First-principles data

r2SCAN+rVV10//rev-vdW-DF2 run on elementary step SiHCH3* + * → CH3* + SiH* on Si-terminated NiSi2(111) (remark: not checked against measurements) finished: reaction energy (each species adsorbed separately) = -0.27 eV
PBEsol run on wz-GaN:Mg,Hf with 8.33% Mg and 8.33% Hf as percentages of all cation sites, stress-free, one quasi-random Ga40Mg4Hf4N48 cell (remark: not checked against measurements) finished: longitudinal sound speed along c at open circuit = 7.11 km/s